Calculated properties

Compound, Symmetry, System, Theory, Remark, Result
Fe₂CuCo₂NiCd₂, No. 115, -, PBEsol+DMFT, -, calculated band gap E_g 0.0 eV
FeCoRuGe, No. 216, superlattice with a 1 + 1 repeat, PET-OMat-S (machine-learned potential), -, V/N 13 Å³/atom
In2SeSH2, Pm, 2 + 2 superlattice, r2SCAN+D3(BJ), -, formation enthalpy -0.5 eV atom⁻¹
Ta₄ReWMnCr, No. 6, superlattice with a 2 + 2 repeat, r²SCAN, -, V/N 15 Å³/atom
Cr₂Co₂AlGa, No. 38, superlattice with a 1 + 1 repeat, MACE-MPA-0 (machine-learned potential), -, V/N 12 Å³/atom
LaRhIn2, Cmcm, -, PBEsol+DMFT, -, largest persistent d-electron local moment in the paramagnet 0.000 μ_B; largest instantaneous d-shell moment m_inst 1.156 μ_B; quasiparticle mass renormalization 1.028
LiSmTeSe, No. 160, superlattice with a 1 + 1 repeat, r²SCAN, "doubtful: the run may have ended in a false, metastable or unconverged electronic or spin state", density of electronic states g(E) within roughly 0.4 eV on either side of the Fermi level 1.000 states/eV per atom; spin polarisation in the vicinity of the Fermi level 70.05 %; maximum atom-resolved spin moment 5.126 μ_B
MnFeCo2Ge2, Pmc21, 1 + 1 superlattice, PBEsol, -, net spin moment 1.0 Bohr magnetons per atom